1. tetragonal Zn5Se4S (No. 82): r2SCAN+rVV10 density ρ 5.14 g/cm³, E_hull (compound itself excluded from the hull) 3 meV/atom, atomisation energy per atom 3.07 eV/atom
2. tetragonal Fe2WO6 (No. 136): r2SCAN density ρ 6.81 g/cm³, E_hull (compound itself excluded from the hull) 30 meV/atom, atomisation energy per atom 5.75 eV/atom
3. defect chalcopyrite CdAl2Te4 (I-4): r2SCAN+rVV10 density ρ 4.97 g/cm³, E_hull (compound itself excluded from the hull) -26 meV/atom, atomisation energy per atom 3.25 eV/atom [experiment: density 5.1 g/cm³ (defect chalcopyrite, structure uncertain)]
4. cubic Hf2C (No. 227): r2SCAN density ρ 12.41 g/cm³, atomisation energy per atom 7.55 eV/atom, DOS(EF) 0.309 per eV per atom
5. cubic HgCd3O4 (No. 221): HSEsol density ρ 9.67 g/cm³, E_hull (compound itself excluded from the hull) 67 meV/atom
6. monoclinic Ni7CrTa16O48 (No. 12): r2SCAN+U density ρ 8.39 g/cm³, E_hull (compound itself excluded from the hull) 11 meV/atom
7. tetragonal AcVO4 (No. 141): r2SCAN+U density ρ 5.79 g/cm³, E_hull (compound itself excluded from the hull) -241 meV/atom
8. Zr2CN (P4/mmm): r2SCAN density ρ 6.89 g/cm³, E_hull (compound itself excluded from the hull) 9 meV/atom, atomisation energy per atom 7.47 eV/atom, DOS(EF) 0.24 per eV per atom